Calculated properties

AbA Ba-stacked BP on WSSe, with the WSSe atomic planes S, W, Se from the bottom up, anion positions in capital letters, lowest plane first, strained to remove the lattice mismatch by r2SCAN+rVV10 (remark: not checked against measurements) => vdW gap d_vdW (atomic plane to atomic plane) 3.643 angstrom, electrostatic potential jump from the vacuum below to the vacuum above 762.8 mV, interlayer shear mode frequency in the rigid-layer approximation 12.0 cm^-1, layer-breathing mode (LBM) frequency for rigid layers 49.9 cm^-1, transferred electron density Δn (bottom layer → top layer) -2.85 ×10¹² cm⁻²
OH⁻-induced Ge–Ge cleavage of Ge(GeH₃)(OH)₂-GeH₃ in water (cluster model for Ge), plus 2 explicit H2O, etchant conc. 1 M, proceeding associatively by PBE0-D3(BJ)/SMD//B3LYP-D4 (remark: this method missed its lab check; the change with temperature is unreliable; ωB97M-V's barriers for Ge and SiGe are far above those from measured etch rates) => decadic logarithm of the Eyring–Polanyi rate per bond in s⁻¹ at 80 °C with etchant at 1 mol dm⁻³ 3.0
amorphous oxide with a metal composition of In:Ga:Zn = 1:1:4, O atom (neighbours Zn at 1.84 Å (which has 3 O), Zn at 1.96 Å (5 O), In at 2.13 Å (5 O)), quenched structure 5, no defects, broadening of 1 eV, energy axis shifted so the ZnO peak matches experiment by LAK with a full core hole on r2SCAN geometries (remark: not checked against measurements; a learned potential made the glass) => oxygen K-edge photoabsorption cross section at peak 1 of 3 1.06 Mb, oxygen K-edge photoabsorption cross section at peak 2 of 3 0.67 Mb, O K-edge absorption cross section at the 3rd of 3 peaks 0.37 Mb
additional Ir atom in phosphosilicate glass (PSG) containing one P atom for every eight Si atoms, total charge +2, EF halfway between the band edges, sample mean over cells with the metal at each cell's lowest-energy site by r2SCAN+rVV10 on r2SCAN geometries (remark: not checked against measurements; the glass is a bond-switching model) => solution energy referenced to bulk Ir 6.79 eV, incorporation energy relative to an isolated Ir atom -0.79 eV
Cu at the Σ5(001) twist GB in fcc Al, replacing Al, 1.25 solute atoms per nm² by LAK + Landauer transport (remark: the same calculation in r2SCAN missed its lab check on pure metals' clean boundaries; the solute changed the boundary's structure; may not be converged) => change in specific resistance relative to the clean grain boundary 0.001 fΩ m², resistance-area product 0.303 fΩ m², mean electron reflection probability 30.3 %, Landauer conductance per unit area 1.001 ×10¹⁵ S/m²
cubic yttrium oxide in Ia3̄, silicon–nitrogen defect pair (SiY–NO), charge +3, C1 symmetry, local vibrational mode: the highest of 5, mainly a stretch of O-N by DFT (r2SCAN) (remark: its lab check passed, but had no case like this) => harmonic wavenumber ν̃ 986 cm^-1, localised-mode wavenumber in the harmonic approximation for ¹⁵N rather than ¹⁴N on the defect's N site 969 cm^-1, ω_harm (¹⁶O→¹⁸O, one O at 1.40 Å from defect N) 961 cm^-1
oxidation of the Si-Si bond in the SiF₃-SiF₃ cluster (a model for silicon) by H₂O₂ in aqueous medium, 1 M etchant, +3 explicit H2O, multi-step oxidation by PBE0-D3(BJ)/SMD//B3LYP-D4 (remark: this method missed its lab check) => ΔG of the reactant complex vs. separated reactants (25 °C) 11.0 kJ/mol, free-energy difference at 25 °C (first intermediate, an adduct, minus separated reactants) 10.8 kJ/mol, ΔG(separated reactants → adduct Int2) at 25 °C -16.9 kJ/mol, Gibbs free energy of TS3 (H transfer) relative to the separated reactants at 25 °C -6.3 kJ/mol, free energy of adduct intermediate IM3 with respect to the isolated reactants at 25 °C -15.0 kJ/mol, relative Gibbs energy of intermediate 4 (adduct, 25 °C, separated reactants taken as zero) 0.9 kJ/mol
amorphous In-Ga-Zn oxide (In:Ga:Zn = 3:2:1), O atom (bonded to 2 In, 1 Ga and 1 Zn; 3.93 Å from the defect) at an O vacancy holding one H (charge +1; as H on metal; the missing O was bonded to 1 In, 1 Ga and 2 Zn; nearest metals In at 2.0 Å, Zn at 2.1 Å, Zn at 2.3 Å, Ga at 2.5 Å and In at 3.6 Å) by HSE06 on r2SCAN geometries (remark: such values missed their lab check; a learned potential made the glass; includes a lasting rearrangement of the glass) => ¹⁷O quadrupolar coupling constant C_Q -2.90 MHz